ZnGeSn2O6 (R3), Bi substituting for Ge, 1 in 4 / PET-MAD-S 1.6 (machine-learned potential) / substitution energy: -0.4 eV
hexagonal Ni₃Sn, Ga atom occupying a Sn lattice site (Ga(Sn)), 1 of 6 replaced / r2SCAN+SOC (remark: doubtful: it includes the strain energy of another functional's geometry) / substitution energy: -0.4 eV
Ti₂WAl₉ (Fmmm, orthorhombic) / HSE06 hybrid DFT / density of states N(E) averaged over approximately E_F ± 0.4 eV: 0.226 states/eV per atom / formation energy referenced to the I4/mmm phases of TiAl₃ and WAl₃: -51.69 meV/atom
(010) lanthanum indium oxide surface (P2₁/m, monoclinic), 8.2 Å thick layer / r2SCAN meta-GGA / E_vac − E_CBM: 2.4 eV
Sr₂Ti₂As₂OF₂ (I4/mmm, tetragonal), Mn atom occupying a Ti lattice site (Mn(Ti)), 25% Mn-doped / DFT (PBEsol) / a-axis length: 3.987 Å / lattice parameter c: 19.27 Å / doped-site bond distance d_avg, averaged over the 2 nearest neighbours: 1.968 Å / per-atom volume change ΔV/V_0: -1.210 %
Mg₂CuAlSe₄ (I4̄2m, tetragonal), Na atom occupying a Mg lattice site (Na(Mg)), 1 of 8 replaced / HSE06 hybrid DFT / computed largest gap near E_F: 2.701 eV / computed HOMO-LUMO gap: 0.000 eV
Cd₂Zn₅Te₇ (P1, triclinic) / r2SCAN+D3(BJ)-ATM+SOC / computed largest gap near E_F: 1.258 eV / computed HOMO-LUMO gap: 1.258 eV
(001) MnNiGe surface (Pnma, orthorhombic), 7.0 Å thick layer / HSE06 hybrid DFT (remark: doubtful: it includes the strain energy of another functional's geometry) / E_surf: 1.5 J/m^2
Cu₂InFeSe₄ (I4̄2m, tetragonal) / mTASK / density of states N(E) averaged over approximately E_F ± 0.4 eV: 0.193 states/eV per atom / spin polarization ratio near the Fermi energy: -27.23 % / largest on-site spin moment: 3.863 Bohr magnetons
Mn₅Al₈ (R3m, rhombohedral), Cu atom occupying an Al lattice site (Cu(Al)) (next to 8 Al and 4 Mn), 1 of 16 replaced / PET-OMat-S (machine-learned potential) / substitution energy: 0.3 eV
Rb2K2CdP2 (R-3m) / MACE-MPA-0 (machine-learned potential) / lowest optical phonon frequency at Γ (imaginary shown as negative): 37.10 cm-1
Nb₂Cu, (001)-oriented film, ≈9 Å thick, Nb → Cr substitution at the outermost Nb sites / DFT-LDA / density of states N(E) averaged over approximately E_F ± 0.2 eV: 1.040 states/eV per atom / spin polarization ratio near the Fermi energy: -18.64 % / largest on-site spin moment: 1.818 Bohr magnetons
aluminum orthoniobate (F4̄3m, cubic), P atom occupying an O lattice site (P(O)), 1 of 16 replaced / DSH / computed HOMO-LUMO gap: 4.822 eV / M_tot per cell: 1 Bohr magnetons
W₂S₃Te, vanadium atom occupying a W lattice site (next to 5 S and 1 Te) in a sheet, 1 of 12 replaced / r2SCAN meta-GGA / M_tot per cell: 1 Bohr magnetons / largest on-site spin moment: 0.653 Bohr magnetons
Rh₈FeCo (Cmmm, orthorhombic) / MACE-MPA-0 (machine-learned potential) / formation enthalpy: 0.0 eV/atom
VPt2Se6 (P-31m), In substituting for Pt, 16.7% In / PBEsol+DMFT / largest lasting magnetic moment of any d shell in the paramagnetic regime: 1.632 Bohr magnetons / max. instantaneous d moment: 2.245 Bohr magnetons
Ru₂NiAg (Cmmm, orthorhombic), In atom occupying an Ag lattice site (In(Ag)), 1 of 9 replaced / MS-PBEl / density of states N(E) averaged over approximately E_F ± 0.4 eV: 1.314 states/eV per atom
Y₂CoZn (Fm3̄m, cubic) / r2SCAN meta-GGA / volume per atom: 20 Å^3/atom
NbAu₂ (P6/mmm, hexagonal), vanadium atom occupying a Nb lattice site, 1 of 9 replaced / r2SCAN meta-GGA (remark: doubtful) / M_tot per cell: 1.506 Bohr magnetons
tellurium(IV) iodide (P1̄, triclinic), Se atom occupying an I lattice site (Se(I)) (1-fold site), 1 of 24 replaced / rVV10 (remark: doubtful: the moment doesn't fit the electron count, so bands are partly filled on this k-mesh) / M_tot per cell: 0.778 Bohr magnetons / largest on-site spin moment: 0.155 Bohr magnetons
Ir2Rh3 (P21/m), (010) surface, 5.7 Å film / HSE06 hybrid DFT / computed band-gap energy: 0.0 eV
delafossite copper aluminum dioxide (R3̄m, rhombohedral), Re atom occupying a Cu lattice site (Re(Cu)), 1 of 16 replaced / optB88-vdW / M_tot per cell: 4 Bohr magnetons / largest on-site spin moment: 2.778 Bohr magnetons
alpha-quartz GeO2 (P3121) / DFT-LDA / computed largest gap near E_F: 3.383 eV / computed HOMO-LUMO gap: 3.383 eV [experiment: band gap 6.6 eV (hexagonal, quartz type)]
disilver dichromate (P1̄, triclinic), Mo atom occupying a Cr lattice site (Mo(Cr)) (site 1 of 2), 1 of 8 replaced / r2SCAN meta-GGA / doped-site bond distance d_avg, averaged over the 4 nearest neighbours: 1.782 Å
Y₂Pd₂Ga (P4/mbm, tetragonal), neutral vacant Pd site (Va(Pd)), 30 atoms per supercell, pure elements as reference / PET-OMAD-S (machine-learned potential) / defect formation enthalpy ΔH_f: 1.5 eV
(110) MnRuNiGa surface (F4̄3m, cubic), 6.2 Å thick layer / HSE06 hybrid DFT / net spin moment: 1.2 Bohr magnetons per atom
TaNb5Te8 (Pm) / r2SCAN meta-GGA / formation enthalpy: -0.5 eV/atom
TiIr₂Ga (I4/mmm, tetragonal) / BLYP / density of states N(E) averaged over approximately E_F ± 0.2 eV: 0.263 states/eV per atom / average electron speed at the Fermi level: 7.062 10⁵ m/s
(010) TiCu₃O₄ surface (Cm, monoclinic), 4.4 Å thick layer / HISS / work function Φ: 5.8 eV
Ge₃Si (C2, monoclinic), neutral Si on the Ge site (Si(Ge)) (site 5 of 5), 24-atom simulation cell, Ge-rich chemical potentials / PET-OMAD-S (machine-learned potential) / defect formation enthalpy ΔH_f: -0.5 eV
RhPtNi₂Ge₂ (P4mm, tetragonal), neutral vacant Rh site (Va(Rh)), supercell size: 24 atoms / r2SCAN meta-GGA / average nearest-neighbor outward relaxation at the defect site: -0.013 Å / max. displacement of host atoms: 0.076 Å
InGa5N5Sb (P3m1), neutral N vacancy (site 1 of 5), 36-atom cell / DFT-LDA / density of states N(E) averaged over approximately E_F ± 0.4 eV: 0.099 states/eV per atom